Ti4N3 [Cmmm] by r²SCAN → plasma frequency along the a axis 4.3 eV, ωp (E ∥ b) 3.6 eV, ωp (E ∥ c) 4.3 eV
BaAuAl2 [Cmcm] by r²SCAN → ħω_p 4.1 eV, root-mean-square Fermi velocity 0.62 ×10⁶ m/s, total DOS at the Fermi level (both spins) 0.42 per eV per atom, EPC constant λ 0.40, electron–phonon transport coupling constant λtr 0.39, λtr-weighted median phonon energy 17 meV
CaIr2Si2 [I4/mmm] by PBEsol+SOC → ħω_p 4.3 eV, root-mean-square Fermi velocity 0.66 ×10⁶ m/s, total DOS at the Fermi level (both spins) 0.28 per eV per atom, EPC constant λ 0.21, electron–phonon transport coupling constant λtr 0.22, λtr-weighted median phonon energy 19 meV
ThSi [Pnma] by r²SCAN → ħω_p 2.8 eV, root-mean-square Fermi velocity 0.38 ×10⁶ m/s, total DOS at the Fermi level (both spins) 0.52 per eV per atom, EPC constant λ 0.48, electron–phonon transport coupling constant λtr 0.45, λtr-weighted median phonon energy 12 meV
BaAu [Pnma] by PBEsol+SOC → plasma frequency along the a axis 2.1 eV, ωp (E ∥ b) 2.7 eV, ωp (E ∥ c) 2.4 eV
HoNiAl [P-62m] by r²SCAN → plasma frequency along the a axis 3.4 eV, ωp (E ∥ c) 5.3 eV
Hf4AlAs [I422] by r²SCAN → ħω_p 2.9 eV, root-mean-square Fermi velocity 0.44 ×10⁶ m/s, total DOS at the Fermi level (both spins) 0.31 per eV per atom, EPC constant λ 0.23, electron–phonon transport coupling constant λtr 0.23, λtr-weighted median phonon energy 13 meV
Ni3In2Sn [P6/mmm] by PBEsol+SOC → plasma frequency along the a axis 3.5 eV, ωp (E ∥ c) 6.8 eV
Th2Pd [I4/mcm] by r²SCAN → plasma frequency along the a axis 3.9 eV, ωp (E ∥ c) 3.8 eV
Mn3Co4Al [I4/mmm] by GGA-PBEsol → plasma frequency of the majority-spin carriers 2.2 eV, majority-spin electronic density of states N_↑(EF) 0.46 per eV per atom, electron-phonon coupling strength in the majority-spin channel 0.21, transport e-ph coupling strength of majority-spin electrons 0.22
ordered TiSb0.5P0.5 [P6_3/mmc] by r²SCAN → ħω_p 2.3 eV, root-mean-square Fermi velocity 0.33 ×10⁶ m/s, Allen–Dynes logarithmically averaged phonon energy 25 meV, Allen–Dynes root-mean-square phonon frequency ω2 30 meV, λ⟨ω²⟩ 120 meV², phonon energy at which the cumulative electron-phonon coupling λ(ω) reaches half its total 28 meV
Y3Ni4B4C3 [I4/mmm] by r²SCAN → ħω_p 3.2 eV, root-mean-square Fermi velocity 0.37 ×10⁶ m/s, total DOS at the Fermi level (both spins) 0.32 per eV per atom, EPC constant λ 0.32, electron–phonon transport coupling constant λtr 0.40, λtr-weighted median phonon energy 27 meV
B13C2 [R-3m] by r²SCAN → ħω_p 3.2 eV, root-mean-square Fermi velocity 0.38 ×10⁶ m/s, total DOS at the Fermi level (both spins) 0.20 per eV per atom, EPC constant λ 0.78, electron–phonon transport coupling constant λtr 0.79, λtr-weighted median phonon energy 76 meV
HfPdAs [P-62m] by PBEsol+SOC → ħω_p 2.7 eV, root-mean-square Fermi velocity 0.32 ×10⁶ m/s, Allen–Dynes logarithmically averaged phonon energy 11 meV, Allen–Dynes root-mean-square phonon frequency ω2 14 meV, λ⟨ω²⟩ 100 meV², phonon energy at which the cumulative electron-phonon coupling λ(ω) reaches half its total 11 meV
B2 ScZn [Pm-3m] by r²SCAN → ħω_p 4.7 eV, root-mean-square Fermi velocity 0.47 ×10⁶ m/s, Allen–Dynes logarithmically averaged phonon energy 16 meV, Allen–Dynes root-mean-square phonon frequency ω2 20 meV, λ⟨ω²⟩ 130 meV², phonon energy at which the cumulative electron-phonon coupling λ(ω) reaches half its total 16 meV
SrIr2Ge2 [I4/mmm] by PBEsol+SOC → plasma frequency along the a axis 3.3 eV, ωp (E ∥ c) 4.6 eV